r2SCAN+rVV10 predicts that BaCu2HfSe4 (I222, #23) has a mean Ba Bader volume of 28.1 Å^3, a mean Cu Bader volume of 16.7 Å^3, a mean Hf Bader volume of 15.2 Å^3 and a mean Se Bader volume of 33.2 Å^3.

r2SCAN gives LaIrAl4 (Pmma, #51) a La-5d N(E_F) per eV per La atom of 0.40, a La-4f N(E_F) per eV per La atom of 0.049, an Ir-5d N(E_F) per eV per Ir atom of 0.084 and an Al-3p N(E_F) per eV per Al atom of 0.078.

r2SCAN gives Pb2SmAl3O8 (Pn-3m, #224) an EFG V_zz (Pb) of -43.7 ×10²¹ V/m², an EFG asymmetry parameter η at the Pb site of 0.00, an EFG V_zz (Al) of -1.74 ×10²¹ V/m², an EFG asymmetry parameter η at the Al site of 0.49, an absolute value of the nuclear quadrupole coupling constant of aluminum of 6.17 MHz and a highest-frequency Al NQR line of 1.77 MHz.

r2SCAN+rVV10 gives KTlReBr6 (P-31c, #163) a mean Bader charge on potassium atoms of 0.85 e, a mean Bader charge on thallium atoms of 0.73 e, a mean Bader charge on rhenium atoms of 1.50 e and a mean Bader charge on bromine atoms of -0.51 e.

r2SCAN gives Nb5Fe4P4 (I4/m) a N(E_F) of 0.48 per eV per atom.

r2SCAN+rVV10 gives Sn4SiTe6 (Cc, #9) an electron effective mass m* of 1.00 m_e.

r2SCAN+rVV10 predicts that Y5SbTe4 (I4/mmm) has an intraband plasma frequency of 3.69 eV, a v_F,rms of 5.84 ×10⁵ m/s, a product of electrical resistivity ρ and carrier mean free path λ of 21.9 ×10⁻¹⁶ Ω m², a ħω_p,min of 1.92 eV, a maximum plasma energy ħω_p of 4.31 eV and a figure of merit ρλ along the optimal transport axis of 16.4 ×10⁻¹⁶ Ω m².

r2SCAN gives Rb2PaPuO6 (P4/mmm, #123) a conduction-band density-of-states effective mass of 12 m_e, a N_c at room temperature of 9.9e+20 per cm³, a CB1–CB2 separation within the CBM spin channel of 0.23 eV, a hole mass of 27 m_e, a m_dh* of 26 m_e and a hole effective density of states (Nv) at room temperature of 3.3e+21 per cm³.

r2SCAN predicts that Li2ZnH4 (Pnma, #62) has a conduction-band density-of-states effective mass of 0.72 m_e, a N_c at room temperature of 1.5e+19 per cm³, a splitting between the lowest and second-lowest conduction bands of 0.00 eV, a hole mass of 1.4 m_e, a m_dh* of 3.8 m_e and a hole effective density of states (Nv) at room temperature of 1.9e+20 per cm³.

r2SCAN predicts that tin-119 Mössbauer spectra of Li3Cu4SnO8 (C2/m, #12) has a Sn isomer shift relative to CaSnO3 or SnO2 of 0.26 mm/s, a Sn quadrupole splitting of 0.52 mm/s, an EFG V_zz (Sn) of -6.15 ×10²¹ V/m² and an EFG asymmetry parameter η at the Sn site of 0.35.

r2SCAN+rVV10 gives KSrCuBr4 (P21/m, #11) a calculated lowest direct bandgap of 2.87 eV.

HSE06 predicts that BaLa2Se4 (I-42d, #122) has a calculated lowest direct bandgap of 2.60 eV, a calculated band gap including spin-orbit coupling of 2.43 eV and a calculated E_g^dir (with SOC) of 2.43 eV.

r2SCAN gives Zr3NiGa3 (C2/m) an interband contribution to ε_2 at 3 eV of 12 and an interband contribution to ε_2 at 5 eV of 9.7.

r2SCAN+rVV10 predicts that La2YCuTe5 (Cmc21, #36) has an incompressibility of 55 GPa.

r2SCAN gives LaAgGa2Al4 (P4/mmm, #123) a real part of the dielectric constant at a wavelength of 633 nm of 1.9 and an imaginary part of the dielectric function at 633 nm of 20.

r2SCAN predicts that scheelite DyVO4 (remark: 4f levels left out) has a formation energy relative to the convex hull of 22 meV atom⁻¹ and a crystallographic density D_x of 6.54 g/cm^3.

r2SCAN+rVV10 shifted to the HSE06 gap gives RbLa2Br6 (C2/m, #12) a n(0) of 2.69, a clamped-ion dielectric permittivity ε(∞) of 7.22, a n at 589 nm of 1.98, an optical anisotropy Δn in the long-wavelength limit of 1.665, a refractive-index anisotropy at 589 nm of 0.149 and a direct absorption onset at α = 1 μm⁻¹ of 0.91 eV.

r2SCAN predicts that K6PbO5 (I4mm, #107) has an electron effective mass in the ab plane of 0.56 m_e and an electron m* (∥ c) of 0.57 m_e.

r2SCAN predicts that CaZnP14 (Pnma, #62) has an electron effective mass m* of 0.93 m_e.

r2SCAN+U predicts that Ra2Cu3O4Cl2 (I4/mmm, #139) has a cell volume per atom of 20.8 A^3/atom.

r2SCAN shifted to the HSE06 gap+SOC predicts that Bi2ScInO6 (R3, #146) has an ordinary refractive index at 589 nm of 2.38 and a refractive index at 589 nm for light polarized along c of 2.29.

r2SCAN predicts that Ca2Mg2Zn15 (R-3m) has a Ca-3d N(E_F) per eV per Ca atom of 0.67 and a Zn-3d N(E_F) per eV per Zn atom of 0.008.

r2SCAN gives AuCu3-type YPd3 an elastic modulus c11 of 195 GPa, an elastic modulus c12 of 109 GPa and an elastic modulus c44 of 71.3 GPa.

r2SCAN gives La5CuIn4 (P4/mmm, #123) an occupation n_5s per In atom of 1.2, a normalized first moment of the occupied In 5s projected density of states about E_F of -5.29 eV, an occupation n_5p per In atom of 2.0 and a normalized first moment of the occupied In 5p projected density of states about E_F of -1.42 eV.